First-principles data

tetragonal (P42/nmc) HfO2 with Y on 12.5% of the cation sites and compensating vacancies on 3.12% of the O sites, with the dopants filling adjacent cation planes in turn, normal to the polar phase's a axis, stress-free, Hf28Y4O62 cell / PBEsol (remark: the same calculation in r2SCAN+rVV10 missed its lab check; the tetragonal cell is distorted, and is tetragonal only on average) / mean static permittivity (at fixed strain): 30.6 / lowest principal static permittivity (at fixed strain): 23.1 / middle principal static permittivity (at fixed strain): 30.0 / highest principal static permittivity (at fixed strain): 38.7
the third intermediate in the aqueous cleavage of the B-N bond of B(OH)2-NHBH2 (a cluster model of boron nitride) by HF with H3O⁺, 3 further explicit waters, etchant at 1 mol/L, its parts already together, associative path; at this point: adduct / B3LYP-D4/C-PCM / B-N distance (bond to the leaving group): 1.684 Å / B-F distance (new bond): 1.398 Å / angle between the new bond and the bond to the leaving group: 104 degrees
bare Ir(111), C atom (in C4CrO4; bonded to O and Cr, and to Ir of the surface) of reacted Cr(CO)6 (split into C4CrO4 (on Ir) and 2 × CO (on Ir)), coverage 0.98 per nm² / RPBE ΔSCF on r2SCAN+rVV10 geometries (remark: not checked against measurements; other products may be lower) / core-level C 1s binding-energy shift (relative to C bonded to O and Cr in gaseous Cr(CO)6, after adding the adsorbate-free surface's work function): -2.64 eV
the aqueous reaction H2O + GeH3(GeH3) → H2 + GeH2(OH)(GeH3), undissociated molecules at 1 mol/L in pure water, no explicit solvent / PBE0-D3(BJ)/SMD//B3LYP-D4 (remark: checked against only a few measurements) / Gibbs energy of reaction at 25 °C: 9.6 kJ/mol
the aqueous oxidation of the Ge-Si bond of Ge(SiH3)(OH)2-SiH3 (a cluster model of SiGe) by H2O2 with H3O⁺, 3 further explicit waters, etchant at 1 mol/L, its parts already together, multistep oxidation / ωB97M-V/SMD//B3LYP-D4 (remark: this method missed its lab check; in ωB97M-V/SMD it lies below a neighboring minimum, so is no barrier from that side) / Gibbs energy of the first transition state relative to the separated reactants (Si-O forms and 2 H transfers, 25 °C): 70.0 kJ/mol
low-density amorphous InGaZnO4 (5.24 g/cm³), In atom (bonded to 4 O; to 6 O without the defect; 2.53 Å from the defect) at an O vacancy (charge +2; the missing O was bonded to 2 In and 2 Zn; nearest metals Zn at 2.3 Å, In at 2.5 Å, Zn at 3.1 Å, Ga at 3.3 Å and In at 3.3 Å) / LAK on r2SCAN geometries (remark: such values missed their lab check, which had only other elements; a learned potential made the glass; the sign means little, as η is near 1) / quadrupole coupling C_Q of ¹¹⁵In: 170 MHz
unsupported (001) nanosheet comprising 4 cationic layers of antipolar Pbca-ZrO2, indexed with a = 10.1 Å, b = 5.3 Å, c = 5.1 Å, no adsorbates / LDA on r2SCAN+rVV10 geometries (remark: not checked against measurements; it may have no barrier to the lower form; only metastable) / surface energy (mean of both faces): 1.91 J/m2 / energy relative to the bulk monoclinic (P21/c) phase: 816.3 meV per cation / magnitude of the difference between its faces' vacuum levels: 0.00 eV
cyclo[C(CH2CH3)CH2CH2CH2CH2](ads) → cyclo[C(CH2CH3)CH2CH2CH2CH](ads) + H(ads) on the Ni-terminated (100) surface of δ-Ni2Si, indexed with b < a < c / rev-vdW-DF2 / C-H distance in the transition state (breaking bond): 1.40 Å / magnitude of the transition state's imaginary frequency (rigid slab): 520 cm-1 / net Bader charge on the adsorbate in the transition state: -0.09 e / zero-point correction to the forward barrier: -0.08 eV
CH3CH2CHCH* → CH3CHCHCH* + H* step on the Si-terminated PtSi(011) slab (axes b < a < c) / r2SCAN+rVV10//rev-vdW-DF2 (remark: the same calculation in rev-vdW-DF2 missed its lab check) / activation barrier from the adsorbed reactant: 0.69 eV
bare Ru(0001), surface Ru atom (bonded to 9 Ru, and to F of the adsorbate; level with the adsorbate-free surface's top heavy atom; one of 6 alike) beside reacted XeF2 (split into Xe (on Ru) and 2 × F (on Ru)), coverage 0.99 per nm² / RPBE ΔSCF on r2SCAN+rVV10 geometries (remark: its lab check passed, but had no case like this; other products may be lower) / core-level Ru 3d5/2 binding energy (from the Fermi level, calibrated to one measured line): 279.71 eV / core-level Ru 3d5/2 binding-energy shift (relative to the substrate's own line): -0.29 eV
alpha-Al2O3 in R-3c, interstitial C, charge 0, atom: O with 1 C at 1.31 Å and 2 Al at 1.78 to 2.20 Å, 1.3 Å from the defect / r²SCAN / Bader charge of O (ground state): -1.37 e / change in the Bader charge of O (from the perfect crystal): 0.30 e
Co on W's site beside an adatom of H in free-standing monolayer 2H-WS2 / r2SCAN+rVV10 (remark: a lower bound, as the guest's own compounds aren't counted; not checked against measurements) / formation energy when neutral (W-rich, with Co from hcp Co and H from H2 gas): 3.57 eV / formation energy when neutral (S-rich, with Co from hcp Co and H from H2 gas): 1.02 eV
bare Cu(111) surface, 2,2,6,6-tetramethyl-3,5-heptanedione (enol) adsorbed, cell footprint 1.48 nm² / transition-state theory on rev-vdW-DF2//r2SCAN+rVV10 (remark: this method missed its lab check on desorption) / Arrhenius activation energy of molecular desorption (250 °C): 0.63 eV / log10 of the rate constant of molecular desorption in s⁻¹ (150 °C): 9.6 / log10 of the rate constant of molecular desorption in s⁻¹ (250 °C): 11.1 / log10 of the rate constant of molecular desorption in s⁻¹ (350 °C): 12.0 / log10 of the rate constant of molecular desorption in s⁻¹ (450 °C): 12.7
Si(100)-(2×1), with one OH and one H on each dimer, and every OH on the same side of the row, after replacing 3.4 OH per nm² by Cl, removal of one surface atom as SiCl(g), 1.18 nm² cell / r2SCAN+rVV10 (remark: not checked against measurements; an upper bound) / removal energy (at the easiest site found, with any ligands taken from the surface): 6.30 eV
methylated a-SiO2 representing SiOCH, with surface densities of 2.8 nm⁻² for Si-CH3 and 1.4 nm⁻² for OH, reaction O-[C4H12NSi]* + MoCl5 → O-MoCl4* + [C4H12NSi]Cl at a full inhibitor layer of bis(dimethylamino)dimethylsilane (bound by SiMe2(NMe2)2 + H* → SiC4H12N* + C2H7N; 0.7 per nm²), cell footprint 1.45 nm² / r2SCAN+rVV10 (remark: one patch of a glass that a learned potential made; the slab may have a lower form) / reacting Si-Cl distance at the transition state: 2.53 Å / reacting Mo-O distance at the transition state: 2.21 Å / reacting Si-O distance at the transition state: 2.44 Å / reacting Mo-Cl distance at the transition state: 2.36 Å
Al(Me-amd)(C2H5)2 adsorbed on Al/Ni-terminated NiAl(110), Me-amd: N,N'-dimethylacetamidinate / rev-vdW-DF2 / shortest bond from adsorbate Al to surface Ni: 2.56 Å / shortest bond from adsorbate Al to surface Al: 2.92 Å / shortest bond from adsorbate N to surface Al: 2.01 Å / longest Al-C bond length within the adsorbate: 2.02 Å / longest C-C bond length within the adsorbate: 1.54 Å / Al-N bond length within the adsorbate: 2.10 Å